[DFT (PBE)] InGaPAs (space group Pmm2): theoretical gap between filled and empty levels = 0.081 eV
[DFT (r2SCAN)] W3Mo5N8 (space group P-6m2), P substituting for N (site 4 of 4), 12.5% P: density of states within about 0.4 eV of the Fermi level = 0.403 states/eV per atom
[DFT (PBE)] C40 tantalum disilicide(0001) surface, 4.4 Å slab: density of states within about 0.2 eV of the Fermi level = 0.604 states/eV per atom
[vdW-DF] SiC (carborundum) (space group P6̄m2), (112̄0) surface plane, 6.2 Å slab (remark: doubtful: it includes the strain energy of another functional's geometry): surface energy = 1.89 J/m2; vs measured: SiC (hexagonal, P63mc): mean surface energy 3 J/m²
[hybrid DFT (HSE06)] GeSe₂ (germanium(IV) selenide) (space group I4̄2d), (110) surface plane, 10.7 Å slab: theoretical band gap = 2.34 eV; vs measured: bulk GeSe2 (amorphous): optical gap 2.25 eV
[DFT (r2SCAN)] AlAs (aluminium arsenide), (110) surface plane, 16.2 Å slab: theoretical band gap = 1.36 eV; vs measured: bulk AlAs (F-43m): band gap 2.15 eV (300 K)
[DFT (PBEsol)] VHf₂N₃ (space group P3̄m1), Zr_Hf (site 1 of 2), x_Zr = 25%: density of states within about 0.4 eV of the Fermi level = 0.515 states/eV per atom
[RPBE] HfFe₂BaO₆ (space group R3), Co_Fe (6-fold site), sublattice concentration 1/6: net spin moment of the cell = 1 μB, largest spin moment on one atom = 3.853 μB
[PET-OMat-S (machine-learned potential)] Zr2VC3 (space group Immm): shear modulus (Hill average) = 153.6 GPa, Young's modulus (Hill average) = 375.4 GPa, highest zone-centre vibration of the computed cell = 649.3 cm⁻¹, energy of mixing from ZrC and VC in the Fm-3m structure = 124.8 meV/atom, Poisson's ratio (Hill average) = 0.222, longitudinal speed of sound in a polycrystal = 8.218 km/s
[MACE-MPA-0 (machine-learned potential)] Al₄GaInN₆ (space group Cm): formation energy = -1.03 eV/atom
[DFT (PBE)] Ba2ScTaO6 (space group P4/mmm), N substituting for O (next to 1 Ta), 1 in 24 (remark: doubtful: the moment doesn't fit the electron count, so bands are partly filled on this k-mesh): net spin moment of the cell = 0.789 μB, largest spin moment on one atom = 0.308 μB
[PBE+D3(BJ)] gamma-InSe (space group R3m), sheet, 1 layer: mean electron effective mass = 0.18 m_e